compound, case, theory, remark, result
α-cristobalite SiO2(101) with 4.9 Si-CH3 per nm², "etch step (*O)3Si(CH3) + H2O(g) → (*O)3Si(OH) + CH4(g) (H2O replacing CH3), 1.63 nm² cell", r²SCAN+rVV10, -, "highest occupied level of the slab (before the step, relative to vacuum) -7.32 eV; lowest unoccupied level of the slab (before the step, relative to vacuum) -0.65 eV; change in the cell's outward dipole (at the transition state, from the surface before the step) 0.10 e Å"
initially adsorbate-free monoclinic HfO₂(1̄11) after uptake of 3.1 HF per nm², 1.31 nm² surface cell, HSE06//r²SCAN+rVV10, "a rebuilt layer, which a real surface needn't reach", highest occupied level of the slab (relative to vacuum) -7.97 eV; lowest unoccupied level of the slab (relative to vacuum) -2.37 eV
(110)-oriented Si surface capped with H atoms, "reaction GaCH3(g) + H* → GaH(CH3)* (insertion in a surface bond) at a surface Si atom, 1.25 nm² supercell", r²SCAN+rVV10, "its k-points omit Γ, so the gap may be too wide", "highest occupied level of the slab (before the step, relative to vacuum) -5.30 eV; lowest unoccupied level of the slab (before the step, relative to vacuum) -3.23 eV"
amorphous Si₃N₄ surface terminated with 4.3 NH₂ and 4.3 NH per nm², "etch step (*N)3Si(NH2) + HF(g) + NH3(g) → (*N)3SiF + NH3(g) + NH3(g) (HF replacing NH2, with NH3 as the proton's relay), four-coordinate Si site, Si-N = 1.72/1.75/1.77/1.77 Å in the initial state, 1.72 Å bond dissociates, 1.16 nm² periodic cell", r²SCAN+rVV10, "its edge-sharing tetrahedra may be unusually reactive; one patch of a glass that a learned potential made; one site of one small amorphous model; the surface is metastable, as it has a lower form", "highest occupied level of the slab (after the step, with any gaseous product gone, relative to vacuum) -4.72 eV; lowest unoccupied level of the slab (after the step, with any gaseous product gone, relative to vacuum) -0.86 eV; change in the cell's outward dipole (after the step, with any gaseous product gone, from the surface before the step) -0.14 e Å"
H-covered Si(001)-2×1, "neutral N atom on Si's site, 2.36 nm² cell", r²SCAN+rVV10, "includes a rearrangement of the surface; its k-points omit Γ, so the gap may be too wide", "highest occupied level of the slab (with N in the third atomic layer (under a dimer row), relative to vacuum) -4.90 eV; lowest unoccupied level of the slab (with N in the third atomic layer (under a dimer row), relative to vacuum) -3.82 eV; highest occupied level of the slab (with N in the fourth atomic layer (between the dimer rows), relative to vacuum) -4.93 eV; lowest unoccupied level of the slab (with N in the fourth atomic layer (between the dimer rows), relative to vacuum) -3.95 eV"
otherwise H-terminated 4H-SiC(0001), "reaction CH3* + H* → CH2* + H2(g) (elimination from an adsorbed fragment; the group's H leaves with the other site's H, and its C atom bonds to that site) at two neighbouring top atoms (Si-CH3 and Si-H), 0.98 nm² supercell", r²SCAN+rVV10, "its k-points omit Γ, so the gap may be too wide", "highest occupied level of the slab (before the step, relative to vacuum) -5.99 eV; lowest unoccupied level of the slab (before the step, relative to vacuum) -2.84 eV; highest occupied level of the slab (after the step, with any gaseous product gone, relative to vacuum) -5.93 eV"
clean AlAs(110) surface, "reaction InCl(g) → InCl* (adsorption of a growth species), 1.36 nm² supercell", r²SCAN+rVV10, "its k-points omit Γ, so the gap may be too wide", "highest occupied level of the slab (before adsorption, relative to vacuum) -5.81 eV; lowest unoccupied level of the slab (before adsorption, relative to vacuum) -3.96 eV; highest occupied level of the slab (with the molecule adsorbed, relative to vacuum) -5.60 eV; lowest unoccupied level of the slab (with the molecule adsorbed, relative to vacuum) -3.79 eV"
hydrogen-terminated germanium (111) with one Ge-H bond per top-layer atom, "etch step (*Ge)2GeF2 + HF(g) + NH3(g) → (*Ge)GeF3 + *GeH + NH3(g) (HF breaking the Ge-Ge back bond, with NH3 as the proton's relay; once the site has reacted with 1 HF), 1.25 nm² surface cell", r²SCAN+rVV10, "its k-points omit Γ, so the gap may be too wide", "highest occupied level of the slab (before the step, relative to vacuum) -5.20 eV; lowest unoccupied level of the slab (before the step, relative to vacuum) -3.65 eV; highest occupied level of the slab (after the step, with any gaseous product gone, relative to vacuum) -5.45 eV; lowest unoccupied level of the slab (after the step, with any gaseous product gone, relative to vacuum) -3.98 eV"
"hydroxylated monoclinic ZrO2(-111), with 2.3 terminal OH, 2.3 bridging OH and 2.3 H2O per nm²", "reaction O-H* + HfCl4 → O-HfCl3* + HCl (first ligand exchange), 1.33 nm² cell", r²SCAN+rVV10, -, "highest occupied level of the slab (after the step, with any gaseous product gone, relative to vacuum) -7.59 eV; lowest unoccupied level of the slab (after the step, with any gaseous product gone, relative to vacuum) -3.14 eV; change in the cell's outward dipole (after the step, with any gaseous product gone, from the surface before the step) -0.68 e Å"
"amorphous Si₂N₂O surface bearing 1.7 NH₂ groups, 3.4 OH groups and 3.4 NH groups per square nanometer", "etch step (*NH)2(*O)Si(OH) + HF(g) → (*NH)2(*O)SiF + H2O(g) (HF replacing OH, with a neighbouring group of the surface as the proton's relay), 1.18 nm² slab cell, reaction at the Si with starting bonds of 1.62 and 1.66 Å to O and 1.70 and 1.73 Å to N, of which the 1.62 Å one is cleaved", r²SCAN+rVV10, "its edge-sharing tetrahedra may be unusually reactive; one patch of a glass that a learned potential made; one site of one small amorphous model; the surface is metastable, as it has a lower form", "highest occupied level of the slab (after the step, with any gaseous product gone, relative to vacuum) -5.53 eV; lowest unoccupied level of the slab (after the step, with any gaseous product gone, relative to vacuum) -1.09 eV; change in the cell's outward dipole (after the step, with any gaseous product gone, from the surface before the step) 0.03 e Å"
"model native oxide of Mo: a-MoO₃, 4.1 OH nm⁻²", "inhibitor layer of 3-hexyne (bound by hexyne + H* → C6H11*), grafting density 0.7 molecules/nm², 1.46 nm² simulation cell", r²SCAN+rVV10, one patch of a glass that a learned potential made, highest occupied level of the slab (relative to vacuum) -6.38 eV; lowest unoccupied level of the slab (relative to vacuum) -5.51 eV
"hydroxylated hexagonal La2O3(0001), with 10.0 OH per nm²", "full inhibitor layer of butanethiol (bound by BuSH + OH* → C4H9S* + H2O), 1.20 nm² cell, 5.8 molecules per nm²", r²SCAN+rVV10, the slab has a lower form, highest occupied level of the slab (relative to vacuum) -4.86 eV; lowest unoccupied level of the slab (relative to vacuum) -1.49 eV
a-Al₂O₃ slab with 7.2 surface OH per nm², "inhibitor layer of CF3C2H4SH (bound by CF3C2H4SH + OH* → C3H4SF3* + H2O), grafting density 0.9 molecules/nm², 1.11 nm² simulation cell", r²SCAN+rVV10, one patch of a glass that a learned potential made; the slab has a lower form, highest occupied level of the slab (relative to vacuum) -5.83 eV; lowest unoccupied level of the slab (relative to vacuum) -2.41 eV
"fluorinated bixbyite In₂O₃(111), 3.4 bridging F nm⁻², after 3.4 O nm⁻² were each replaced by 2 F", 1.78 nm² surface cell, HSE06//r²SCAN+rVV10, "a rebuilt layer, which a real surface needn't reach", highest occupied level of the slab (relative to vacuum) -8.24 eV; lowest unoccupied level of the slab (relative to vacuum) -5.48 eV
(100) surface of Si₀.₅Ge₀.₅ in the 2×1 reconstruction with one H at each end of every dimer, "etch step (*Si)2Si(OH)2 + H2O(g) → (*Si)Si(OH)3 + *SiH (H2O breaking the Si-Si back bond; once the site has reacted with 1 H2O), attack on the 2.36 Å bond of Si, initial distances to O, O, Si and Si of 1.64, 1.65, 2.36 and 2.36 Å respectively, 1.22 nm² slab cell", r²SCAN+rVV10, "its k-points omit Γ, so the gap may be too wide; one random arrangement of the alloy", "highest occupied level of the slab (before the step, relative to vacuum) -4.97 eV; lowest unoccupied level of the slab (before the step, relative to vacuum) -3.26 eV"
"anatase TiO₂(101) following replacement of oxygen by chlorine on the bare surface, 0.9 O/nm² removed and 2 Cl added per O", 1.16 nm² surface cell, HSE06//r²SCAN+rVV10, -, highest occupied level of the slab (relative to vacuum) -8.55 eV; lowest unoccupied level of the slab (relative to vacuum) -5.07 eV
"bare 2×1-reconstructed diamond(100), dimers symmetric, following fluorine adsorption to 19.8 × 10¹⁴ cm⁻²", 1.01 nm² surface cell, HSE06//r²SCAN+rVV10, "a rebuilt layer, which a real surface needn't reach; r2SCAN+rVV10 missed its lab check on level shifts; r2SCAN+rVV10's magnetism here may be an artefact; this coverage is unstable against its neighbours, or a lower structure was missed", highest occupied level of the slab (relative to vacuum) -8.32 eV; lowest unoccupied level of the slab (relative to vacuum) -5.00 eV
β-ZrF4(-111), 1.80 nm² cell, HSE06-D3(BJ)//r²SCAN+rVV10, -, highest occupied level of the slab (relative to vacuum) -11.23 eV; lowest unoccupied level of the slab (relative to vacuum) -4.21 eV
(0001)-oriented wurtzite ZnO with a hydroxyl-terminated surface carrying 5.6 bridged OH groups/nm², "inhibitor layer of (dimethylamino)trimethylsilane (bound by SiMe3(NMe2) + H* → SiC3H9* + C2H7N), grafting density 0.7 molecules/nm², 1.44 nm² simulation cell", r²SCAN+rVV10, this layer may not form, highest occupied level of the slab (relative to vacuum) -4.50 eV; lowest unoccupied level of the slab (relative to vacuum) -2.92 eV
"AlN(0001), with NH2 on three in four of the top Al atoms and NH3 on the rest", "etch step *Al + *NH2 + HF(g) + NH3(g) → *Al-F + NH3(g) + NH3(g) (HF turning NH2 into NH3, with NH3 as the proton's relay), 1.00 nm² cell", r²SCAN+rVV10, one edge is a state of the slab's back; the polar slab has an unscreened field, "highest occupied level of the slab (before the step, relative to vacuum) -5.24 eV; lowest unoccupied level of the slab (before the step, relative to vacuum) -2.39 eV; highest occupied level of the slab (after the step, with any gaseous product gone, relative to vacuum) -5.42 eV; lowest unoccupied level of the slab (after the step, with any gaseous product gone, relative to vacuum) -2.76 eV"
(001) facet of SnF₄, 1.65 nm² surface cell, r²SCAN+rVV10, -, highest occupied level of the slab (relative to vacuum) -11.32 eV; lowest unoccupied level of the slab (relative to vacuum) -6.85 eV
pristine MgO(100), "etch step *OH + *OH → *O + H2O(g) (H2O forming from OH and a neighbouring OH; once the site has reacted with 2 HBr), 1.41 nm² surface cell", r²SCAN+rVV10, -, "highest occupied level of the slab (after the step, with any gaseous product gone, relative to vacuum) -5.69 eV; lowest unoccupied level of the slab (after the step, with any gaseous product gone, relative to vacuum) -2.87 eV; change in the cell's outward dipole (after the step, with any gaseous product gone, from the surface before the step) 0.14 e Å"